RPBE on rescaled r2SCAN geometries predicts that the Co_Cu + B_i defect complex in Cu (copper) in Fm-3m (108-site supercell, pair separation 4.04 Å, 1 common host neighbor, B coordinated by 6 Cu) (remark: not checked against measurements; the lone B has another site of nearly the same energy) has a pair binding energy (positive when binding is favorable) of 0.028 eV.

PBEsol on rescaled r2SCAN geometries gives the Si_Mo + H_i defect complex in Mo (molybdenum) in Im-3m (108-site supercell, pair separation 4.75 Å, 1 common host neighbor, H coordinated by 4 Mo) (remark: not checked against measurements) a pair binding energy (positive when binding is favorable) of 0.015 eV.

RPBE on rescaled r2SCAN geometries predicts that the Ti_Ru + B_i defect complex in Ru (ruthenium) in P63/mmc (96-site supercell, pair separation 3.31 Å, 3 common host neighbors, B coordinated by 6 Ru) (remark: not checked against measurements) has a pair binding energy (positive when binding is favorable) of 0.119 eV.